[r²SCAN] BaPbTeO6 in P312: incompressibility = 84 GPa